Computed values

r2SCAN meta-GGA gives intermetallic Mg3RhGa3 (C2/m, monoclinic) a ρ × λ (worst axis) of 30.3 ×10⁻¹⁶ Ω m².

r2SCAN meta-GGA predicts that KGeH3 (P2_1/m, monoclinic) has an average Bader charge of K of 0.84 e, an average Bader charge of Ge of 0.54 e and an average Bader charge of H of -0.46 e.

r2SCAN+rVV10 gives SrLa2P (strontium lanthanum phosphide) (R3m, rhombohedral) a La 5d orbital occupancy per atom of 2.2, a lanthanum 5d band centre (filled states only, Fermi level at zero) of -1.76 eV, a La 4f orbital occupancy per atom of 0.1, a lanthanum 4f band centre (filled states only, Fermi level at zero) of -1.95 eV, a P 3p orbital occupancy per atom of 3.6 and a phosphorus 3p band centre (filled states only, Fermi level at zero) of -2.84 eV.

r2SCAN meta-GGA predicts that intermetallic SrNiIn4 (Cmcm, orthorhombic) has an average Bader charge of Sr of 1.32 e, an average Bader charge of Ni of -0.65 e and an average Bader charge of In of -0.17 e.

r2SCAN meta-GGA predicts that LaRu2GeSi (I4mm) has an atomic volume of 18 Å^3/atom.

r2SCAN+U shifted to the HSE06 gap predicts that ZnCoO3 (C2/c) has a refractive index for 589 nm light polarised at an angle of 38° to the a-axis of 2.90, a refractive index (589 nm, 31° from c) of 3.27 and a refractive index for 589 nm light polarised parallel to the b-axis of 3.34.

r2SCAN meta-GGA predicts that intermetallic Sr2PdPt (P2_1/m, monoclinic) has an imaginary dielectric function ε2 (interband only) at 3 eV of 10 and an imaginary dielectric function ε2 (interband only) at 5 eV of 5.0.

r2SCAN meta-GGA gives Ca2Cu2SbP (P-6m2, hexagonal) a Pugh ratio (K/G) of 1.60, a longitudinal acoustic velocity of 5.07 km s⁻¹, a shear-wave speed cs of 2.96 km s⁻¹, an average acoustic velocity of 3.29 km s⁻¹, a TD of 355 K and an amorphous limit of the lattice thermal conductivity of 0.81 W m-1 K-1.